First-principles data

crystal, symmetry, functional, remark, formation energy [eV/atom]
Ge1 S2 Sn1, #26, r2SCAN, doubtful: it includes the strain energy of another functional's geometry, -0.37
MnVC2, Amm2, PBE, doubtful: it includes the strain energy of another functional's geometry, 0.21